First-principles data

θ-Al2O3 in C2/m, interstitial H, charge 0, spin 1/2, about Cs symmetry, nucleus: Al with 6 O at 1.83 to 2.01 Å, 4.29 Å from the atom with the most spin
functional: DD-PBE0 on HSE06 geometries
remark: this charge is never the stable one
²⁷Al quadrupolar coupling constant: 4.28 MHz
N↑ − N↓ in the atom's Voronoi cell: 0.005 electrons

w-AlN, substitutional C impurity at the Al site (C_Al), charge 0, spin 1/2, about Cs symmetry, nucleus: Al with 4 N at 1.87 to 2.00 Å, 3.08 Å from the atom with the most spin, mean of 2 alike
functional: r2SCAN on HSE06 geometries
remark: the sign means little, as η is near 1
²⁷Al quadrupolar coupling constant: 5.15 MHz